Relaxed structures from a DFT study of Sr on Zn's site in MgZn3Se4 (P-43m)

They can include metastable forms and reference structures, such as a clean host or a free molecule. Learned potentials proposed many of the starting structures, and made any amorphous part.

A periodic cell (Mg6Se24SrZn17), relaxed in r2SCAN:
48
Lattice="-5.7376 -5.7376 5.7376 -5.7376 5.7376 5.7376 -5.7376 0 -11.4751" pbc="T T T"
Se -10.054 -1.534 -7.149
Se -7.427 1.194 -6.982
Zn -8.542 -2.909 -5.778
Mg -5.733 -0.097 -5.653
Zn -8.681 2.832 -5.693
Se -9.809 -4.525 -4.477
Se -7.232 -1.52 -4.21
Se -10.042 1.449 -4.215
Zn -2.87 -0.029 -2.871
Zn -11.479 2.883 -2.865
Zn -5.744 -2.868 -2.806
Sr -11.489 -2.828 -2.85
Zn -8.524 0.07 -2.842
Se -7.217 -4.29 -1.457
Se -12.916 1.446 -1.519
Se -7.139 1.538 -1.468
Se -9.999 4.272 -1.472
Se -4.28 -1.448 -1.445
Se -9.764 -1.216 -1.196
Mg -5.756 0.01 0.008
Zn -8.598 2.88 -0.01
Zn -8.518 -2.87 0.079
Mg -11.471 0.103 0.084
Se -9.976 -4.297 1.449
Se -12.899 -1.53 1.41
Se -7.198 4.289 1.443
Se -1.476 -1.467 1.472
Se -7.168 -1.444 1.536
Se -4.257 1.45 1.455
Se -9.991 1.546 1.518
Zn -11.433 -2.88 2.81
Zn -5.728 2.872 2.803
Zn -5.78 -2.882 2.924
Zn -14.258 -0.094 2.853
Zn -2.96 -0.098 2.878
Zn -8.606 0.029 2.869
Se -10.048 -1.441 4.2
Se -7.22 1.549 4.218
Se -4.245 4.223 4.211
Se -7.238 -4.297 4.282
Zn -8.695 -2.868 5.653
Mg -11.46 0.01 5.731
Mg -5.742 0.101 5.652
Zn -8.614 2.883 5.744
Mg -5.743 5.647 5.657
Se -7.444 -1.222 6.932
Se -10.071 1.538 7.203
Zn -8.688 0.068 8.573

A periodic cell (Mg6Se24SrZn17, charge +2), relaxed in r2SCAN with forces of up to 0.11 eV/Å left:
48
Lattice="-5.7376 -5.7376 5.7376 -5.7376 5.7376 5.7376 -5.7376 0 -11.4751" pbc="T T T"
Se -7.431 1.317 -6.991
Zn -8.621 -2.561 -5.975
Mg -11.424 -0.088 -5.749
Zn -8.719 2.82 -5.634
Mg -6.026 -0.125 -5.479
Se -10.535 -3.845 -5.023
Se -12.252 -2.246 -4.46
Se -10.119 1.459 -4.194
Se -7.426 -1.602 -4.078
Zn -3.013 -0.076 -3.057
Zn -11.525 2.946 -2.926
Zn -5.765 -2.904 -2.794
Zn -8.641 0.116 -2.778
Zn -14.688 0.408 -2.51
Sr -10.448 -3.878 -2.13
Se -15.7 -1.49 -1.501
Se -4.313 -1.445 -1.488
Se -7.186 1.575 -1.493
Se -7.274 -4.274 -1.361
Se -12.941 1.588 -1.419
Se -10.141 4.317 -1.377
Se -9.939 -1.2 -1.236
Mg -5.711 0.103 -0.041
Zn -8.636 2.825 0.033
Mg -11.539 0.123 0.128
Zn -8.577 -2.611 0.195
Se -10.081 -4.246 1.329
Se -1.491 -1.388 1.447
Se -4.232 1.605 1.363
Se -7.226 4.229 1.436
Se -12.94 -1.513 1.469
Se -7.121 -1.314 1.517
Se -10.022 1.52 1.559
Zn -2.898 0.152 2.748
Zn -5.74 -2.848 2.791
Zn -5.742 2.848 2.826
Zn -11.365 -2.857 2.879
Zn -8.57 0.08 2.922
Zn -13.896 -0.536 3.354
Se -7.325 -4.322 3.934
Se -4.3 -1.324 4.027
Se -9.923 -1.433 4.281
Se -7.151 1.494 4.334
Mg -6.008 5.612 5.404
Zn -8.465 -2.96 5.574
Zn -8.573 2.946 5.693
Mg -11.435 -0.047 5.79
Se -9.976 1.514 7.142

A periodic cell (Mg6Se24SrZn17, charge -2), relaxed in r2SCAN:
48
Lattice="-5.7376 -5.7376 5.7376 -5.7376 5.7376 5.7376 -5.7376 0 -11.4751" pbc="T T T"
Se -7.447 1.213 -7.094
Zn -8.46 -2.848 -5.777
Mg -5.549 0.077 -5.844
Zn -8.568 2.839 -5.698
Se -9.778 -4.462 -4.553
Se -7.092 -1.442 -4.303
Se -9.995 1.396 -4.281
Se -12.905 4.223 -4.263
Se -4.237 1.406 -4.105
Zn -8.443 0.048 -2.89
Zn -11.446 2.761 -2.886
Sr -11.383 -2.75 -2.792
Zn -5.661 -2.822 -2.849
Zn -2.802 -0.042 -2.818
Zn -9.319 -5.133 -2.246
Se -12.898 1.4 -1.505
Se -7.06 1.511 -1.483
Se -9.993 4.076 -1.472
Se -4.215 -1.448 -1.411
Se -9.653 -1.106 -1.147
Zn -9.225 -3.46 -0.553
Mg -5.801 -0.083 0.044
Zn -8.534 2.788 -0.018
Mg -11.466 0.047 0.144
Se -12.953 -1.497 1.432
Se -4.263 1.417 1.422
Se -7.169 4.282 1.436
Se -7.233 -1.53 1.493
Se -9.934 1.526 1.529
Zn -11.466 -2.79 2.773
Zn -2.957 -0.125 2.829
Zn -8.52 -0.021 2.838
Zn -5.702 2.863 2.787
Zn -5.809 -2.839 2.869
Se -10.007 -1.443 4.21
Se -12.737 1.473 4.235
Se -7.178 1.535 4.224
Se -4.24 4.193 4.211
Se -7.171 -4.308 4.315
Se -4.289 -1.555 4.288
Zn -8.686 -2.898 5.635
Mg -5.724 0.043 5.636
Mg -11.419 0.016 5.721
Mg -5.696 5.642 5.691
Zn -8.593 2.849 5.751
Se -7.431 -1.263 6.94
Se -10.03 1.514 7.234
Zn -8.669 0.032 8.595

A periodic cell (Mg6Se24SrZn17, charge -4), relaxed in r2SCAN with forces of up to 0.11 eV/Å left:
48
Lattice="-5.7376 -5.7376 5.7376 -5.7376 5.7376 5.7376 -5.7376 0 -11.4751" pbc="T T T"
Zn -7.89 0.602 -9.287
Se -7.559 1.164 -6.94
Zn -8.577 -2.785 -5.808
Mg -5.584 0.077 -5.845
Zn -8.612 2.94 -5.687
Se -9.657 -4.545 -4.55
Se -7.118 -1.466 -4.288
Se -9.996 1.415 -4.285
Se -12.914 4.059 -4.296
Se -4.325 1.414 -4.104
Sr -11.48 -2.92 -2.864
Zn -2.865 -0.051 -2.872
Zn -8.478 0.043 -2.914
Zn -11.468 2.707 -2.88
Zn -5.691 -2.837 -2.839
Zn -9.311 -5.144 -2.219
Se -12.934 1.42 -1.465
Se -7.106 1.49 -1.502
Se -10.03 4.059 -1.455
Se -4.234 -1.456 -1.41
Se -9.789 -1.148 -1.254
Zn -9.276 -3.456 -0.539
Zn -8.57 2.746 -0.018
Mg -5.821 -0.063 0.055
Mg -11.509 0.034 0.132
Mg -0.137 0.071 0.093
Se -7.285 -1.535 1.427
Se -4.448 1.481 1.431
Se -7.238 4.281 1.394
Se -12.948 -1.484 1.49
Se -9.971 1.493 1.532
Zn -5.769 -2.733 2.841
Zn -5.763 2.914 2.82
Zn -11.429 -2.714 2.874
Zn -8.59 -0.103 2.862
Se -7.136 -4.326 4.097
Se -4.257 -1.496 4.225
Se -7.22 1.501 4.19
Se -9.908 -1.53 4.298
Se -12.752 1.475 4.284
Se -4.333 4.276 4.275
Mg -5.678 0.037 5.583
Mg -11.387 -0.068 5.667
Zn -8.633 2.748 5.734
Zn -7.915 -3.433 6.261
Se -7.401 -1.129 6.981
Se -10.094 1.487 7.214
Zn -8.722 0.062 8.64

A periodic cell (Mg6Se24SrZn17, charge -1, atomic moments summing to 0.5 μB), relaxed in r2SCAN with forces of up to 0.11 eV/Å left:
48
Lattice="-5.7376 -5.7376 5.7376 -5.7376 5.7376 5.7376 -5.7376 0 -11.4751" pbc="T T T"
Se -7.466 1.246 -7.011
Zn -8.466 -2.848 -5.846
Mg -5.639 -0.023 -5.833
Zn -8.618 2.899 -5.652
Se -9.721 -4.533 -4.675
Se -7.154 -1.466 -4.277
Se -10.018 1.414 -4.273
Se -12.923 4.26 -4.271
Zn -5.709 -2.842 -2.856
Zn -2.869 -0.021 -2.902
Zn -8.499 0.065 -2.878
Zn -11.467 2.786 -2.906
Sr -11.309 -2.965 -2.833
Se -4.232 -1.462 -1.46
Se -12.899 1.399 -1.55
Se -7.082 1.488 -1.492
Se -7.142 -4.209 -1.43
Se -10.011 4.05 -1.427
Se -9.754 -1.169 -1.203
Mg -5.732 -0.036 -0.008
Zn -8.563 2.739 0.003
Zn -8.531 -2.848 0.054
Mg -11.536 0.022 0.126
Se -9.973 -4.279 1.445
Se -4.252 1.44 1.416
Se -7.205 4.254 1.428
Se -13.018 -1.445 1.539
Se -7.153 -1.445 1.547
Se -9.994 1.474 1.538
Zn -11.482 -2.837 2.741
Zn -2.938 -0.066 2.847
Zn -5.729 2.84 2.788
Zn -5.752 -2.9 2.894
Zn -8.601 -0.004 2.9
Zn -14.859 0.398 3.321
Se -10.041 -1.477 4.208
Se -7.196 1.51 4.231
Se -4.251 4.184 4.177
Se -7.22 -4.311 4.251
Se -4.289 -1.529 4.262
Zn -8.66 -2.877 5.643
Mg -5.731 5.632 5.619
Mg -11.466 -0.014 5.71
Mg -5.731 0.031 5.656
Zn -8.588 2.865 5.738
Se -7.374 -1.324 6.987
Se -10.042 1.495 7.185
Zn -8.661 0.013 8.562

A periodic cell (Mg6Se24SrZn17, charge +1, atomic moments summing to 0.7 μB), relaxed in r2SCAN with forces of up to 0.14 eV/Å left:
48
Lattice="-5.7376 -5.7376 5.7376 -5.7376 5.7376 5.7376 -5.7376 0 -11.4751" pbc="T T T"
Se -7.362 1.271 -7.069
Zn -8.557 -2.891 -5.823
Mg -5.789 -0.091 -5.659
Zn -8.662 2.822 -5.732
Se -9.771 -4.593 -4.569
Se -7.288 -1.524 -4.2
Se -10.041 1.443 -4.241
Zn -2.896 -0.031 -2.859
Zn -8.517 0.125 -2.853
Zn -11.461 2.892 -2.888
Sr -11.163 -2.826 -2.764
Zn -5.776 -2.845 -2.791
Se -12.914 1.448 -1.552
Se -7.274 -4.273 -1.468
Se -10.025 4.275 -1.464
Se -4.296 -1.455 -1.438
Se -7.135 1.568 -1.447
Se -9.67 -1.069 -1.052
Mg -5.766 0.006 0.019
Zn -8.609 2.902 0.001
Zn -8.521 -2.879 0.13
Mg -11.545 0.153 0.138
Se -12.901 -1.557 1.424
Se -10.006 -4.301 1.45
Se -1.493 -1.481 1.483
Se -4.264 1.449 1.455
Se -9.996 1.575 1.549
Se -7.216 4.289 1.47
Se -7.165 -1.436 1.578
Zn -11.402 -2.859 2.841
Zn -14.284 -0.126 2.849
Zn -5.742 2.852 2.809
Zn -5.763 -2.917 2.93
Zn -2.947 -0.066 2.874
Zn -8.624 0.037 2.902
Se -10.032 -1.439 4.249
Se -7.226 1.535 4.248
Se -4.253 4.197 4.201
Se -7.254 -4.297 4.279
Se -4.319 -1.514 4.303
Mg -5.796 5.609 5.628
Zn -8.66 -2.865 5.699
Mg -11.504 0.01 5.726
Mg -5.787 0.048 5.69
Zn -8.633 2.878 5.753
Se -7.341 -1.364 7.074
Se -10.064 1.499 7.199
Zn -8.672 0.018 8.559

A periodic cell (Mg6Se24SrZn17, charge +3, atomic moments summing to 0.7 μB), relaxed in r2SCAN with forces of up to 0.10 eV/Å left:
48
Lattice="-5.7376 -5.7376 5.7376 -5.7376 5.7376 5.7376 -5.7376 0 -11.4751" pbc="T T T"
Se -7.474 1.298 -7.019
Zn -8.626 -2.563 -5.968
Mg -11.433 -0.05 -5.728
Zn -8.724 2.835 -5.633
Mg -6.003 -0.136 -5.474
Se -10.549 -3.832 -4.989
Se -12.263 -2.248 -4.454
Se -10.106 1.465 -4.177
Se -7.432 -1.593 -4.081
Zn -3.003 -0.086 -3.055
Zn -11.529 2.954 -2.922
Zn -8.614 0.131 -2.771
Sr -10.412 -3.903 -2.085
Se -15.697 -1.486 -1.502
Se -4.315 -1.452 -1.507
Se -7.181 1.6 -1.496
Se -7.267 -4.278 -1.377
Se -12.954 1.597 -1.423
Se -10.137 4.322 -1.383
Se -9.892 -1.186 -1.204
Mg -5.718 0.102 -0.071
Zn -8.631 2.837 0.036
Mg -11.559 0.134 0.121
Zn -8.534 -2.669 0.212
Se -10.076 -4.247 1.335
Se -1.494 -1.403 1.427
Se -4.255 1.588 1.367
Se -7.219 4.233 1.439
Se -12.928 -1.524 1.46
Se -7.128 -1.291 1.514
Se -10.01 1.516 1.549
Zn -2.908 0.117 2.701
Zn -5.753 -2.842 2.769
Zn -5.748 2.857 2.834
Zn -11.352 -2.848 2.879
Zn -8.578 0.083 2.933
Zn -11.505 2.827 2.923
Zn -13.874 -0.562 3.358
Se -7.322 -4.311 3.939
Se -4.317 -1.308 4.044
Se -9.922 -1.432 4.291
Se -7.158 1.498 4.333
Mg -6.005 5.614 5.402
Zn -8.495 -2.98 5.58
Zn -8.593 2.938 5.682
Mg -11.436 -0.043 5.791
Se -9.989 1.521 7.142
Zn -8.952 0.409 8.953

A periodic cell (Mg6Se24SrZn17, charge +1, atomic moments summing to 0.7 μB), relaxed in r2SCAN:
48
Lattice="-5.7376 -5.7376 5.7376 -5.7376 5.7376 5.7376 -5.7376 0 -11.4751" pbc="T T T"
Se -7.407 1.219 -7.022
Zn -8.548 -2.887 -5.808
Mg -5.739 -0.094 -5.67
Zn -8.671 2.837 -5.719
Se -9.767 -4.575 -4.546
Se -7.24 -1.529 -4.224
Se -10.036 1.444 -4.234
Zn -2.87 -0.042 -2.88
Zn -8.508 0.085 -2.874
Zn -11.468 2.893 -2.887
Zn -5.736 -2.87 -2.821
Sr -11.361 -2.829 -2.842
Se -7.222 -4.286 -1.481
Se -4.276 -1.457 -1.456
Se -12.916 1.447 -1.547
Se -7.131 1.54 -1.472
Se -10 4.271 -1.489
Se -9.706 -1.144 -1.139
Mg -5.753 -0.001 -0.004
Zn -8.589 2.887 -0.029
Zn -8.512 -2.892 0.074
Mg -11.503 0.126 0.099
Se -9.972 -4.306 1.439
Se -12.89 -1.554 1.406
Se -4.256 1.445 1.444
Se -7.192 4.285 1.438
Se -1.485 -1.475 1.469
Se -7.169 -1.441 1.529
Se -9.973 1.555 1.504
Zn -11.411 -2.892 2.806
Zn -14.248 -0.108 2.842
Zn -5.74 2.85 2.788
Zn -5.783 -2.904 2.906
Zn -2.961 -0.088 2.869
Zn -8.611 0.025 2.864
Se -10.036 -1.449 4.204
Se -7.231 1.542 4.216
Se -4.248 4.205 4.189
Se -7.243 -4.303 4.269
Se -4.329 -1.531 4.3
Mg -5.757 0.089 5.649
Mg -5.77 5.625 5.627
Zn -8.682 -2.877 5.657
Mg -11.465 0.004 5.709
Zn -8.624 2.875 5.744
Se -7.411 -1.273 6.966
Se -10.068 1.518 7.19
Zn -8.681 0.05 8.564

A periodic cell (Mg12Se48SrZn35), relaxed in r2SCAN:
96
Lattice="5.7376 11.4751 5.7376 5.7376 5.7376 -11.4751 -5.7376 11.4751 -5.7376" pbc="T T T"
Se 1.468 15.754 -12.961
Se 4.263 18.669 -12.938
Zn 2.856 14.351 -11.486
Mg 5.738 17.202 -11.467
Mg -0.003 17.121 -11.394
Zn 2.949 20.086 -11.389
Se 4.032 10.249 -10.251
Se 1.419 12.998 -10.033
Se -1.512 15.703 -9.958
Se 4.267 15.727 -10.008
Se 1.472 18.671 -10.009
Se 7.205 18.668 -10.003
Se 4.321 21.495 -9.954
Sr 5.74 8.623 -8.595
Zn 2.789 11.553 -8.621
Zn 5.732 14.325 -8.608
Zn -0.004 14.356 -8.601
Zn 2.868 17.197 -8.608
Zn 0.002 20.072 -8.609
Zn 5.737 20.055 -8.598
Zn 2.878 22.957 -8.595
Zn 5.733 25.815 -8.614
Se 7.162 21.486 -7.253
Se 1.49 9.984 -7.22
Se -1.408 12.907 -7.249
Se 4.264 12.929 -7.2
Se 1.469 15.738 -7.206
Se 7.205 15.727 -7.214
Se 4.272 18.658 -7.208
Se 10.001 18.664 -7.202
Se 1.475 21.473 -7.215
Se 4.268 24.431 -7.197
Se 4.035 6.954 -6.966
Se 7.453 10.258 -6.951
Mg 0.028 11.453 -5.755
Zn -2.788 14.311 -5.802
Zn 2.88 20.07 -5.755
Zn 8.533 20.08 -5.811
Zn 2.793 8.577 -5.659
Zn 2.86 14.336 -5.735
Zn 8.61 14.348 -5.737
Mg -0.006 17.194 -5.737
Mg 5.736 17.189 -5.738
Mg 5.739 22.95 -5.749
Mg 5.741 11.553 -5.644
Se -4.045 12.698 -4.503
Se -1.406 9.958 -4.303
Se 4.263 9.993 -4.272
Se 1.466 12.931 -4.269
Se -1.477 15.739 -4.265
Se 4.261 15.73 -4.271
Se 10.005 15.751 -4.267
Se 1.482 18.657 -4.301
Se 7.215 18.66 -4.279
Se 4.291 21.46 -4.292
Se 1.42 7.174 -4.203
Se 7.222 12.997 -4.21
Zn 0.002 8.611 -2.853
Zn -2.783 11.39 -2.892
Zn 2.858 11.455 -2.869
Zn -0.004 14.328 -2.868
Zn 8.526 17.12 -2.853
Zn 2.863 17.198 -2.874
Zn 0.046 20.084 -2.921
Zn 5.747 20.06 -2.882
Zn 2.9 22.937 -2.898
Zn 2.856 5.72 -2.846
Zn 5.693 14.333 -2.844
Zn -2.776 17.295 -2.843
Se 1.465 4.238 -1.452
Se -1.504 7.244 -1.508
Se 4.271 7.196 -1.467
Se 1.467 9.997 -1.458
Se 4.245 12.916 -1.462
Se 1.461 15.736 -1.474
Se -1.392 18.75 -1.459
Se 4.278 18.657 -1.481
Se 1.519 21.44 -1.534
Se 7.137 15.693 -1.439
Mg 0.001 5.81 -0.084
Mg 0.012 22.854 -0.089
Zn 2.873 8.595 -0.002
Mg 5.738 11.464 -0.01
Zn 2.853 14.331 -0.004
Zn 8.585 14.327 0.011
Mg 0.007 17.209 0
Mg 5.722 17.204 0.02
Zn 2.885 20.064 -0.016
Se 1.476 7.19 1.471
Se 4.274 9.998 1.459
Se 7.199 12.92 1.475
Se 4.254 15.722 1.472
Se 1.473 18.688 1.456
Zn 2.872 11.459 2.862
Zn 5.731 14.325 2.869
Zn 2.86 17.207 2.851

A periodic cell (Mg6Se24SrZn17, charge +2), relaxed in HSE06:
48
Lattice="-5.7376 -5.7376 5.7376 -5.7376 5.7376 5.7376 -5.7376 0 -11.4751" pbc="T T T"
Se -7.423 1.313 -6.993
Zn -8.62 -2.565 -5.966
Mg -11.422 -0.091 -5.755
Zn -8.716 2.819 -5.638
Mg -6.033 -0.13 -5.473
Se -10.565 -3.822 -5.011
Se -12.254 -2.233 -4.462
Se -10.123 1.453 -4.203
Se -7.426 -1.605 -4.071
Zn -3.017 -0.082 -3.057
Zn -11.528 2.943 -2.926
Zn -5.766 -2.907 -2.792
Zn -8.641 0.121 -2.779
Zn -14.673 0.391 -2.518
Sr -10.445 -3.885 -2.11
Se -15.711 -1.492 -1.494
Se -4.317 -1.447 -1.48
Se -7.184 1.583 -1.491
Se -7.28 -4.269 -1.356
Se -12.936 1.58 -1.41
Se -10.152 4.33 -1.376
Se -9.939 -1.205 -1.236
Mg -5.712 0.107 -0.046
Zn -8.644 2.832 0.033
Mg -11.536 0.118 0.127
Zn -8.569 -2.61 0.206
Se -10.083 -4.253 1.319
Se -1.482 -1.388 1.437
Se -4.235 1.601 1.358
Se -7.223 4.234 1.429
Se -12.932 -1.515 1.459
Se -7.11 -1.305 1.524
Se -10.024 1.517 1.55
Zn -2.89 0.15 2.74
Zn -5.739 -2.854 2.795
Zn -5.744 2.848 2.821
Zn -11.36 -2.854 2.871
Zn -8.571 0.091 2.924
Zn -13.885 -0.543 3.359
Se -7.325 -4.325 3.94
Se -4.299 -1.326 4.031
Se -9.93 -1.426 4.28
Se -7.14 1.49 4.335
Mg -6.005 5.622 5.408
Zn -8.474 -2.953 5.571
Zn -8.569 2.941 5.69
Mg -11.442 -0.044 5.784
Se -9.98 1.505 7.133

A periodic cell (Mg6Se24SrZn17, charge +1, net moment 1 μB), relaxed in HSE06 with forces of up to 0.20 eV/Å left:
48
Lattice="-5.7376 -5.7376 5.7376 -5.7376 5.7376 5.7376 -5.7376 0 -11.4751" pbc="T T T"
Se -7.352 1.27 -7.066
Zn -8.562 -2.887 -5.821
Mg -5.785 -0.091 -5.662
Zn -8.663 2.826 -5.738
Se -9.774 -4.603 -4.578
Se -7.275 -1.522 -4.205
Se -10.049 1.445 -4.244
Zn -2.888 -0.031 -2.861
Zn -8.511 0.134 -2.864
Zn -11.474 2.894 -2.886
Zn -5.766 -2.855 -2.794
Sr -11.18 -2.844 -2.776
Se -7.257 -4.281 -1.461
Se -12.919 1.44 -1.54
Se -10.028 4.275 -1.464
Se -4.299 -1.449 -1.437
Se -7.14 1.557 -1.434
Se -9.644 -1.038 -1.015
Mg -5.759 0.009 0.017
Zn -8.609 2.907 0.006
Zn -8.514 -2.9 0.135
Mg -11.557 0.158 0.151
Se -12.907 -1.553 1.425
Se -10.012 -4.309 1.454
Se -1.494 -1.475 1.473
Se -4.271 1.443 1.453
Se -9.992 1.557 1.535
Se -7.204 4.293 1.465
Se -7.172 -1.424 1.557
Zn -11.408 -2.863 2.844
Zn -5.743 2.85 2.811
Zn -5.766 -2.916 2.919
Zn -14.284 -0.116 2.857
Zn -2.946 -0.064 2.873
Zn -8.621 0.038 2.905
Se -4.259 4.209 4.203
Se -7.251 -4.295 4.281
Se -4.328 -1.509 4.302
Se -10.036 -1.437 4.254
Se -7.225 1.532 4.255
Mg -5.801 5.612 5.625
Zn -8.663 -2.868 5.702
Mg -11.499 0.009 5.729
Mg -5.787 0.051 5.686
Zn -8.639 2.874 5.755
Se -7.331 -1.361 7.067
Se -10.069 1.491 7.196
Zn -8.671 0.018 8.556

A periodic cell (Mg6Se24SrZn17), relaxed in HSE06:
48
Lattice="-5.7376 -5.7376 5.7376 -5.7376 5.7376 5.7376 -5.7376 0 -11.4751" pbc="T T T"
Se -10.058 -1.529 -7.148
Se -7.407 1.209 -6.993
Zn -8.547 -2.906 -5.775
Mg -5.741 -0.102 -5.657
Zn -8.677 2.832 -5.698
Se -9.823 -4.511 -4.465
Se -7.233 -1.524 -4.204
Se -10.048 1.447 -4.223
Sr -11.487 -2.824 -2.854
Zn -2.87 -0.023 -2.871
Zn -11.479 2.884 -2.867
Zn -5.742 -2.866 -2.8
Zn -8.529 0.072 -2.844
Se -7.223 -4.289 -1.458
Se -12.907 1.446 -1.51
Se -7.135 1.532 -1.465
Se -10.005 4.272 -1.47
Se -4.281 -1.441 -1.442
Se -9.773 -1.232 -1.212
Mg -5.752 0.01 0.012
Zn -8.594 2.884 -0.011
Zn -8.521 -2.867 0.08
Mg -11.466 0.091 0.078
Se -9.987 -4.303 1.44
Se -12.9 -1.526 1.407
Se -7.194 4.295 1.442
Se -1.474 -1.464 1.469
Se -7.164 -1.438 1.536
Se -4.254 1.448 1.456
Se -9.999 1.546 1.51
Zn -11.434 -2.877 2.809
Zn -5.731 2.873 2.8
Zn -5.78 -2.882 2.924
Zn -14.266 -0.092 2.853
Zn -2.953 -0.096 2.881
Zn -8.606 0.035 2.867
Se -10.049 -1.437 4.201
Se -7.212 1.544 4.225
Se -4.245 4.221 4.206
Se -7.23 -4.306 4.294
Zn -8.691 -2.867 5.654
Mg -11.465 0.009 5.725
Mg -5.746 0.091 5.66
Zn -8.616 2.883 5.744
Mg -5.736 5.643 5.662
Se -7.436 -1.236 6.948
Se -10.076 1.53 7.197
Zn -8.682 0.072 8.576

A periodic cell (Mg6Se24SrZn17, charge -2), relaxed in HSE06 with forces of up to 0.10 eV/Å left:
48
Lattice="-5.7376 -5.7376 5.7376 -5.7376 5.7376 5.7376 -5.7376 0 -11.4751" pbc="T T T"
Se -10.016 -1.555 -7.172
Se -7.437 1.205 -7.084
Zn -8.447 -2.852 -5.769
Mg -5.537 0.084 -5.844
Zn -8.567 2.837 -5.69
Se -9.774 -4.487 -4.573
Se -7.083 -1.414 -4.319
Se -9.999 1.389 -4.288
Se -12.909 4.229 -4.26
Se -4.235 1.399 -4.094
Zn -5.672 -2.814 -2.856
Zn -8.438 0.061 -2.889
Zn -11.447 2.761 -2.89
Sr -11.382 -2.772 -2.792
Zn -2.795 -0.051 -2.814
Zn -9.302 -5.141 -2.26
Se -12.892 1.391 -1.497
Se -7.049 1.509 -1.47
Se -9.995 4.08 -1.472
Se -4.227 -1.447 -1.405
Se -9.652 -1.097 -1.142
Zn -9.22 -3.455 -0.54
Mg -5.806 -0.09 0.05
Zn -8.542 2.782 -0.016
Mg -11.468 0.046 0.151
Se -12.977 -1.466 1.441
Se -4.272 1.424 1.405
Se -7.164 4.277 1.424
Se -7.256 -1.54 1.458
Se -9.934 1.51 1.539
Zn -11.479 -2.787 2.765
Zn -2.964 -0.114 2.831
Zn -8.513 -0.036 2.841
Zn -5.704 2.861 2.793
Zn -5.814 -2.815 2.864
Se -10.017 -1.446 4.21
Se -12.736 1.473 4.244
Se -7.183 1.531 4.23
Se -4.233 4.2 4.218
Se -7.157 -4.307 4.307
Zn -8.676 -2.896 5.629
Mg -5.722 0.045 5.628
Mg -11.417 0.016 5.722
Mg -5.704 5.633 5.685
Zn -8.597 2.847 5.754
Se -7.42 -1.259 6.94
Se -10.047 1.52 7.235
Zn -8.668 0.042 8.592

A periodic cell (Mg6Se24SrZn17, charge -4), relaxed in HSE06:
48
Lattice="-5.7376 -5.7376 5.7376 -5.7376 5.7376 5.7376 -5.7376 0 -11.4751" pbc="T T T"
Zn -7.913 0.583 -9.269
Se -7.552 1.16 -6.932
Zn -8.579 -2.787 -5.806
Mg -5.577 0.078 -5.846
Zn -8.616 2.946 -5.686
Se -9.66 -4.558 -4.552
Se -7.112 -1.452 -4.306
Se -9.992 1.409 -4.299
Se -12.907 4.055 -4.298
Se -4.33 1.415 -4.101
Sr -11.477 -2.928 -2.864
Zn -2.863 -0.049 -2.873
Zn -8.47 0.052 -2.919
Zn -11.469 2.69 -2.879
Zn -5.703 -2.832 -2.842
Zn -9.294 -5.159 -2.225
Se -12.943 1.41 -1.453
Se -7.096 1.494 -1.501
Se -10.034 4.052 -1.454
Se -4.242 -1.454 -1.405
Se -9.789 -1.131 -1.251
Zn -9.271 -3.439 -0.529
Zn -8.566 2.745 -0.011
Mg -5.832 -0.069 0.056
Mg -11.515 0.036 0.142
Mg -0.145 0.077 0.093
Se -7.304 -1.549 1.409
Se -4.452 1.475 1.418
Se -7.224 4.287 1.389
Se -12.961 -1.468 1.5
Se -9.977 1.489 1.536
Zn -5.766 -2.711 2.838
Zn -5.756 2.909 2.822
Zn -11.429 -2.704 2.879
Zn -8.595 -0.114 2.862
Se -7.129 -4.319 4.088
Se -4.237 -1.472 4.217
Se -7.217 1.49 4.186
Se -9.893 -1.545 4.315
Se -12.751 1.474 4.298
Se -4.345 4.286 4.29
Mg -5.674 0.037 5.575
Mg -11.373 -0.07 5.664
Zn -8.631 2.746 5.729
Zn -7.926 -3.431 6.252
Se -7.396 -1.128 6.97
Se -10.099 1.49 7.218
Zn -8.723 0.053 8.639

A periodic cell (Mg6Se24SrZn17, charge -3, net moment 1 μB), relaxed in HSE06:
48
Lattice="-5.7376 -5.7376 5.7376 -5.7376 5.7376 5.7376 -5.7376 0 -11.4751" pbc="T T T"
Mg -5.797 -0.011 -11.384
Se -9.935 -1.455 -7.26
Se -7.517 1.212 -6.95
Zn -8.536 -2.789 -5.815
Mg -5.558 0.083 -5.847
Zn -8.612 2.929 -5.653
Se -9.622 -4.574 -4.572
Se -7.09 -1.443 -4.305
Se -9.988 1.384 -4.275
Se -12.897 4.058 -4.297
Se -4.265 1.392 -4.084
Sr -11.433 -2.956 -2.911
Zn -8.463 0.025 -2.891
Zn -11.449 2.692 -2.862
Zn -5.692 -2.831 -2.85
Zn -2.803 -0.039 -2.799
Zn -9.249 -5.203 -2.249
Se -12.916 1.39 -1.456
Se -4.217 -1.477 -1.401
Se -7.08 1.454 -1.442
Se -10.014 4.046 -1.44
Se -9.79 -1.167 -1.239
Zn -9.298 -3.475 -0.552
Zn -8.561 2.751 0.007
Mg -5.788 -0.125 0.08
Mg -11.511 0.002 0.152
Se -4.334 1.501 1.373
Se -7.201 4.263 1.443
Se -7.265 -1.578 1.456
Se -12.978 -1.472 1.535
Se -9.967 1.477 1.535
Zn -2.235 0.537 2.233
Zn -11.491 -2.826 2.823
Zn -8.511 -0.053 2.815
Zn -5.716 2.886 2.845
Zn -5.762 -2.747 2.934
Se -10.027 -1.425 4.211
Se -7.174 1.473 4.214
Se -7.174 -4.278 4.287
Se -12.753 1.495 4.299
Se -4.308 4.266 4.275
Zn -8.66 -2.86 5.645
Mg -5.666 -0.009 5.615
Zn -8.624 2.74 5.744
Mg -11.439 -0.003 5.75
Se -7.41 -1.225 6.976
Se -10.086 1.494 7.265
Zn -8.68 0.044 8.629
